{"formula": "Al₃Ir", "sg": "No. 194", "case": "vacancy on the Al sublattice (V_Al)", "xc": "r2SCAN + transition-state theory with r2SCAN vibrations", "remark": "this method missed its lab check on diffusion in compounds; the barrier is too low for transition-state theory; the crystal distorts easily, so it may depend on the cell", "log₁₀(Dd / cm² s⁻¹) of the defect itself at 300 °C, perpendicular to the c axis": -4.0}
{"formula": "vacant Si site on the Rh/Si-terminated (010) facet of RhSi (structure type MnP)", "case": "surface reconstruction not considered", "xc": "r2SCAN + transition-state theory with r2SCAN vibrations", "remark": "this method missed its lab check on pure metals' adatoms; a lower path may exist", "decimal logarithm of the defect diffusivity in cm²/s for surface migration across [100] at 300 °C": -13.1, "log10 of the surface diffusion coefficient for mass transport times layer thickness, δD_s in cm³/s, at 100 °C across [100] for the stoichiometric crystal": -37.8, "log10 of the surface diffusion coefficient for mass transport times layer thickness, δD_s in cm³/s, at 300 °C across [100] for the stoichiometric crystal": -27.6, "log10 of the surface diffusion coefficient for mass transport times layer thickness, δD_s in cm³/s, at 400 °C across [100] for the stoichiometric crystal": -24.8}
{"formula": "Ru vacancy on the Ru/Si-terminated (110) surface of CsCl-type RuSi", "case": "surface reconstruction not considered", "xc": "RPBE + transition-state theory with r2SCAN vibrations", "remark": "the same calculation in r2SCAN missed its lab check on pure metals' adatoms", "log10 D_defect (cm²/s) at 300 °C, ∥ [001]": -18.8, "log10 [δ_sD_s (cm³/s)] along [001], 100 °C, stoichiometric compound": -39.1, "log10 [δ_sD_s (cm³/s)] along [001], 300 °C, stoichiometric compound": -29.2, "log10 [δ_sD_s (cm³/s)] along [001], 400 °C, stoichiometric compound": -26.5}
{"formula": "V_Hf on the Hf–Si-terminated C49 HfSi₂(001) surface", "case": "surface reconstruction not considered", "xc": "r2SCAN + transition-state theory with r2SCAN vibrations", "remark": "this method missed its lab check on pure metals' adatoms; its lowest form is Si vacancy plus Si on Hf's site; a lower path may exist; this ideal face wouldn't be stable in equilibrium", "log10 D_defect (cm²/s) at 300 °C, ∥ [100]": -20.5, "log10 [δ_sD_s (cm³/s)] along [100], 100 °C, stoichiometric compound": -44.7, "log10 [δ_sD_s (cm³/s)] along [100], 300 °C, stoichiometric compound": -31.8, "log10 [δ_sD_s (cm³/s)] along [100], 400 °C, stoichiometric compound": -28.2}
{"formula": "TiSi", "sg": "Pnma", "case": "interstitial Si", "xc": "RPBE + transition-state theory with r2SCAN vibrations", "remark": "the same calculation in r2SCAN missed its lab check on diffusion in compounds", "base-10 logarithm of the a-axis defect diffusivity in cm²/s at 300 °C": -7.4}
{"formula": "IrAl", "sg": "No. 221", "case": "Al self-interstitial (Alᵢ)", "xc": "RPBE + transition-state theory with r2SCAN vibrations", "remark": "the same calculation in r2SCAN missed its lab check on diffusion in compounds; a lower path may exist", "lg D of the migrating defect, D in cm² s⁻¹, 300 °C": -5.4}
{"formula": "Rh₂Si", "sg": "No. 62", "case": "vacancy on the Si sublattice (V_Si)", "xc": "RPBE + transition-state theory with r2SCAN vibrations", "remark": "the same calculation in r2SCAN missed its lab check on diffusion in compounds; a lower path may exist", "log10 Dd ∥ b (defect diffusivity in cm²/s, T = 300 °C)": -24.5}
{"formula": "copper dialuminide", "sg": "No. 140", "case": "vacancy on the Al sublattice (V_Al)", "xc": "PBEsol + transition-state theory with r2SCAN vibrations", "remark": "the same calculation in r2SCAN missed its lab check on diffusion in compounds", "log10(D_defect,c / cm² s⁻¹) at 300 °C": -7.2}
{"formula": "ZrAl", "sg": "No. 63", "case": "Al self-interstitial (Alᵢ)", "xc": "PBEsol + transition-state theory with r2SCAN vibrations", "remark": "the same calculation in r2SCAN missed its lab check on diffusion in compounds", "log10 Dd ∥ b (defect diffusivity in cm²/s, T = 300 °C)": -13.6}
{"formula": "Al₈Mo₃", "sg": "No. 12", "case": "Mo–vacancy pair on the Al sublattice, β = 101°", "xc": "RPBE + transition-state theory with r2SCAN vibrations", "remark": "the same calculation in r2SCAN missed its lab check on diffusion in compounds; a lower path may exist; the path runs obliquely to this direction", "log10(D_defect,c / cm² s⁻¹) at 300 °C": -21.0}
{"formula": "Cu₂Al₃", "sg": "No. 164", "case": "Cu–vacancy pair on the Al sublattice", "xc": "r2SCAN + transition-state theory with r2SCAN vibrations", "remark": "this method missed its lab check on diffusion in compounds; its lowest form is Cu vacancy plus 2 × Cu on Al's site; a lower path may exist", "log₁₀(Dd / cm² s⁻¹) of the defect itself at 300 °C, perpendicular to the c axis": -12.5}
{"formula": "Ni₂Al₃", "sg": "No. 164", "case": "vacancy on the Ni sublattice (V_Ni)", "xc": "r2SCAN + transition-state theory with r2SCAN vibrations", "remark": "this method missed its lab check on diffusion in compounds", "log₁₀(Dd / cm² s⁻¹) of the defect itself at 300 °C, perpendicular to the c axis": -24.3}